First-principles data

We ran r²SCAN on Nb$_{7}$Ge (Pm-3, no. 200) and found that its lowest ω$_{opt}$(Γ) (< 0 if imaginary) is 120.5 cm-1.
When InNaRb$_{2}$I$_{4}$ (P2/m, no. 10) is calculated with PET-MAD-S 1.6 (machine-learned potential), the formation energy is -1.46 eV atom⁻¹.
We ran HSE06 on PtTl$_{2}$Br$_{2}$Cl$_{4}$ (I4/mmm, no. 139) and found that its calculated energy gap is 2.24 eV.
We ran mTASK on L12 Rh$_{3}$Ta (uniaxial strain ∥ [110]: -1.2%) and found that its density of electronic states g(E) within roughly 0.2 eV on either side of the Fermi level is 0.444 states/eV per atom and its average v$_{F}$ is 6.086 10⁵ m/s.
When Ga$_{2}$SrGe$_{2}$ (P-3m1, no. 164) is calculated with PET-OMat-S (machine-learned potential) (remark: doubtful: the cell is unstable against strain in DFT), the elastic stiffness constant C$_{44}$ is 16.07 GPa, the VRH Poisson's ratio is 0.301, the polycrystalline P-wave velocity is 3.700 km s⁻¹, the transverse elastic wave velocity in the polycrystal is 1.975 km s⁻¹ and the Debye temperature from elastic constants is 227.1 K.
When Mg2RuH6 (Fm-3m) is calculated with GGA-PBEsol, the average electron effective mass is 0.71 m₀.
We ran vdW-DF2 on SnPtPd$_{2}$ (P4/mmm, no. 123) and found that its lowest ω$_{opt}$(Γ) (< 0 if imaginary) is 69.77 cm-1.
When GaInLa$_{2}$O$_{6}$ (R-3, no. 148) is calculated with r2SCAN-L (remark: doubtful: the cell isn't fully relaxed), the volume is 13.0 Å³/atom.
When cubic spinel zinc gallate (uniaxial strain ∥ [111]: -1%) is calculated with GFN1-xTB (tight binding), the energy difference ΔE with respect to the unstrained lattice is 0.471 meV per atom and the longitudinal stress in uniaxial tension (+) or compression (−) is -1.296 GPa.
When RbPbTlBr6 (P312) (-0.75% biaxial strain in the (11-20) plane) is calculated with r2SCAN+rVV10, the energy difference ΔE with respect to the unstrained lattice is 0.127 meV per atom and the mean biaxial stress (tension positive) is -0.071 GPa.
When VTiBr$_{6}$ (P-31m, no. 162) is calculated with LDA, the net magnetization is 0.00 μ_B/atom.
We ran HSE06 on TiCoCu (Cmcm) and found that its volume is 12.4 Å³/atom.